Computed values

We ran LAK on r²SCAN geometries on an O atom (bonded to 3 In and 1 Ga at 1.90 to 2.41 Å) in amorphous In-Ga-Zn oxide (In:Ga:Zn = 5:1:6) (defect-free, quenched sample 3) (remark: such values missed their lab check; a learned potential made the glass) and found that its oxygen-17 quadrupolar coupling C_Q is 2.56 MHz. When polar orthorhombic ZrO2 (space group 29) with a cation-site Ge fraction of 6.25% (biaxially strained (-1%) (001) film, one Zr30Ge2O64 special quasi-random supercell, monodomain state, direction 1 the long axis and direction 3 the polar axis, with P measured from fluorite) is calculated with DFT-r2SCAN (remark: not checked against measurements), the piezoelectric charge constant d33,f of a clamped film, perpendicular to the film plane is -3.71 pm/V. We ran B2GP-PLYP-D3(BJ)//ωB97X-D3(BJ) on the gas-phase dissociative ionization e⁻ + aniline → Ph + NH2⁺ + 2 e⁻ (remark: this method's mean absolute error is over its lab check's limit) and found that its minimum energy thermochemically required for the reaction at 0 K is 15.49 eV. We ran r²SCAN+rVV10 on few-layer WS2 (5 layers, AbA CaC AcA CaC AbA stacking order) (registry given bottom first, anions in caps) (remark: not checked against measurements) and found that its average electrostatic potential at the atoms of layer 5 relative to those of layer 4 (layers numbered from the bottom) is -60.5 mV and its interlayer electron transfer from layer 4 up to layer 5 is 1.71 ×10¹² cm⁻². When carbon substituting for silicon adjacent to germanium substituting for silicon in beta-N4Si3 (No. 176) (charge +1, C1 symmetry, local vibrational mode: the highest of 2) is calculated with DFT-r2SCAN, the harmonic isotope shift ν(¹³C) − ν(¹²C) for substitution of the defect C atom is -30.9 1/cm and the harmonic wavenumber shift Δν for ¹⁵N-for-¹⁴N substitution at one nitrogen atom 1.38 Å from the defect's carbon is -7.4 1/cm. When the reaction Hf(NMe2)4 → C8H23HfN4* + H* (by C-H scission; Hf(NMe2)4 = tetrakis(dimethylamido)hafnium) at a full inhibitor layer of benzaldehyde (bound by benzaldehyde → C7H5O* + ½ H2; 2.0 per nm²), less one molecule per cell, on clean W(110) (1.48 nm² supercell, gas pressure 10 Pa) is calculated with transition-state theory on r²SCAN+rVV10 (remark: not checked against measurements; with estimated vibrations), the activation energy for reaction out of the adsorbed state from the Arrhenius equation at 250 °C is 0.73 eV, the log10(A / s⁻¹) for the reaction from the adsorbed state at 250 °C is 13.1, the decadic logarithm of the rate coefficient in s⁻¹ for reaction out of the adsorbed state at 250 °C is 6.1, the log10 of the reverse rate constant in s⁻¹ at 250 °C is -2.2 and the lg of the reactive collision probability at the surface at 250 °C is 0.0. When Si2Zr(010) surface (No. 63) (outer planes as cut: Zr/Si/Si/Zr at depths of 0.0/0.8/2.3/3.1 Å, axes: 3.7 × 14.8 × 3.7 Å) is calculated with optB88-vdW//rev-vdW-DF2 (remark: not checked against measurements), the surface energy per unit area (at mid-range chemical potentials) is 2.20 J/m2. We ran LAK + Landauer transport on Cl solute at the Σ9 (221)[1-10] STGB in fcc Rh (substitutional (Rh replaced), solute loading 1.15 atoms per nm²) (remark: the same calculation in r2SCAN missed its lab check on pure metals' clean boundaries; may not be converged) and found that its solute contribution to the specific grain boundary resistance is 0.039 fΩ m², its AR is 0.435 fΩ m², its mean probability of electron backscattering at the interface is 49.7 % and its specific Landauer conductance (per unit area) is 1.143 ×10¹⁵ S/m². We ran DFT-r2SCAN on oxygen interstitial (O_i) in a-In-Ga-Zn-O with In:Ga:Zn = 1:3:2 (charge 0, as a peroxide ion, with O bonded to Ga at 1.89 Å, In at 2.13 Å, and O bonded to Ga at 1.93 Å, In at 2.55 Å) (remark: a learned potential made the glass) and found that its d(O–O) is 1.475 Å, its highest harmonic vibrational frequency of the defect atoms (host fixed) is 883 1/cm and its average Bader charge of those O atoms is -0.69 e. When an isolated Mo⁰–Rh⁰ atom pair (collision: head-on, energy: CM frame, electronic state: lowest found) is calculated with scalar-relativistic MP2 (remark: not checked against measurements; less sure, as one determinant describes the pair poorly; far from CCSD(T), as second order isn't enough), the r_min(E = 1 eV) is 1.624 Å. We ran RPBE on r²SCAN+rVV10 geometries on Ru single atom + V_Se(top) in free-standing 1H-MoSe2 monolayer (remark: the same calculation in r2SCAN+rVV10 missed its lab check) and found that its E_sheet + E_free atom − E_sheet+atom at the most stable site is 4.03 eV, its transition-state energy for penetration relative to the free atom is -1.29 eV, its energy of the lowest-energy site referenced to the adatom on the pristine sheet is -2.12 eV and its transition-state energy for passing through the sheet, relative to an adatom on the pristine sheet is 0.62 eV. We ran r²SCAN + SOC on AlGeY (No. 63) (r2SCAN-optimized geometry with lattice parameters a < c < b) and found that its v_F (Fermi-surface average) is 7.50 ×10⁵ m/s. We ran transition-state theory on r²SCAN+rVV10 on HfI4 adsorbed on amorphous SiO2 with 4.1 OH per nm² (1.45 nm² cell) (remark: not checked against measurements; one patch of a glass that a learned potential made; the reference surface relaxed to a lower form; the slab has a lower form) and found that its k_B T² d ln k_des/dT for molecular desorption at 250 °C is 1.27 eV, its log10(A_des / s⁻¹) for molecular desorption at 250 °C is 18.6, its decadic logarithm of the molecular desorption rate constant in s⁻¹ at 150 °C is 3.4, its decadic logarithm of the molecular desorption rate constant in s⁻¹ at 250 °C is 6.3, its decadic logarithm of the molecular desorption rate constant in s⁻¹ at 350 °C is 8.3 and its decadic logarithm of the molecular desorption rate constant in s⁻¹ at 450 °C is 9.7. When the complexation of aqueous [TaO(OH)3(H2O)2] by C2H4O2 to form [Ta(C2H3O2)(OH)4(H2O)] with loss of H2O (ligand, in any protonation state: acetate) is calculated with r²SCAN-D4/SMD//B3LYP-D4 with no outer waters (remark: not checked against measurements, and ωB97M-V/SMD's mean absolute error on binding constants is 8.1 log units), the log10(K_eq) at T = 25 °C is 5.4. When interstitial C at the coincidence interface of Si-terminated NiSi2(111) with Ti-terminated TiN(111) (areal solute density 1/0.88 nm⁻², commensurate 7:12 surface cells, θ = 10.9°, ε(TiN) = -2.8%, -2.8%) is calculated with RPBE (remark: the same calculation in r2SCAN missed its lab check; an idealized interface, with no sites tried inside the TiN; the conductor would break within itself first), the ΔW_sep per solute atom (Rice-Wang), solute on the TiN fracture surface, negative for embrittlement is -0.97 eV. We ran ωB97X-D3(BJ) on the reaction MoOF4(g) + SiH3N(CH3)2(g) → MoO(N(CH3)2)F3(g) + SiH3F(g) and found that its Mo–F interatomic distance for the bond that reacts in the first reactant is 1.84 Å, its Mayer bond order of the reacting Mo-F bond in the first reactant is 0.90, its q_Hirshfeld(Mo) in the first reactant is 1.13 e, its Si–N bond length (reacting bond, second reactant) is 1.72 Å, its Mayer's bond order for the reacting silicon-nitrogen bond in the second-listed reactant is 1.11 and its Hirshfeld charge of the silicon atom in the second reactant is 0.34 e. We ran DFT-r2SCAN on polar orthorhombic (Pca21) Hf0.5Zr0.5O2 with Gd on 6.25% of the cation sites and Ta on 6.25% of the cation sites (stress-free, one quasi-random Hf14Zr14Gd2Ta2O64 cell, single domain, axis 1 the long one and 3 along the polarization as counted from fluorite) (remark: not checked against measurements) and found that its second-order elastic constant C44 is 88 GPa, its second-order elastic constant C55 is 83 GPa and its second-order elastic constant C66 is 123 GPa. When gaseous W(CO)3 (name: tricarbonyltungsten) is calculated with binary-encounter-Bethe (BEB) theory on Hartree-Fock orbitals with an ωB97M-V threshold (remark: not checked against measurements; Hartree-Fock's electronic state may differ from DFT's), the maximum total electron-impact ionization cross section is 14.4 Å² and the electron kinetic energy at the ionisation cross-section peak (E_peak) is 80 eV. When an isolated pair of neutral H and Na atoms (lowest electronic state found, head-on collision, by centre-of-mass energy) is calculated with scalar-relativistic Hartree-Fock (remark: not checked against measurements), the r_min(E = 1 eV) is 1.299 Å, the r_min(E = 3 eV) is 1.130 Å, the r_min(E = 10 eV) is 0.833 Å, the r_min(E = 30 eV) is 0.527 Å, the r_min(E = 100 eV) is 0.3246 Å and the r_min(E = 300 eV) is 0.1964 Å. We ran r²SCAN+rVV10 on TiCp2Cl2 adsorbed on bare Cu(111) (intact molecule, surface coverage 1.14 nm^-2) and found that its shortest Cl_ads–Cu_surf bond distance is 2.44 Å, its largest Δd(Ti-Cl) on adsorption is 0.215 Å, its largest Δd(Ti-C) on adsorption is -0.073 Å and its largest Δr(C–C) upon adsorption is 0.016 Å. We ran harmonic transition-state theory on RPBE//rev-vdW-DF2 on the reaction TiH(N(CH3)2)2Cl* → Ti(N(CH3)2)2Cl* + H* on Al-terminated γ-TiAl(110) and found that its log10 of the rate constant of the forward reaction in s⁻¹ at 200 °C is 10.3, its log10 of the rate constant of the forward reaction in s⁻¹ at 300 °C is 10.8, its log10 of the rate constant of the forward reaction in s⁻¹ at 400 °C is 11.2 and its log10(k_rev/s⁻¹) at 300 °C, per site at unit coverages is 9.3. We ran HSE06 on r²SCAN geometries on an In atom (bonded to 6 O; 2.58 Å from the defect) at interstitial H (charge -1; as a hydroxyl; nearest metals In at 2.4 Å, In at 2.6 Å, In at 2.7 Å, In at 2.8 Å and Ga at 3.1 Å) in amorphous indium-gallium oxide (2:1 In:Ga) (remark: such values missed their lab check, which had only other elements; a learned potential made the glass; metals trap two of the electrons, and in HSE06 such forms are almost never as stable as charge +1) and found that its ¹¹⁵In quadrupolar coupling constant C_Q is 247 MHz. When the gas-phase dissociative ionization e⁻ + Sb(vinyl)3 → Sb(vinyl)2⁺ + C2H3 + 2 e⁻ is calculated with ωB97M-V//ωB97X-D3(BJ) (remark: not checked against measurements), the minimum energy thermochemically required for the reaction at 0 K is 9.88 eV. When the gas-phase dissociation AsH2(OMe) → AsH(OMe) + H is calculated with ωB97M-V//ωB97X-D3(BJ) (remark: not checked against measurements), the bond dissociation energy at 0 K is 2.94 eV.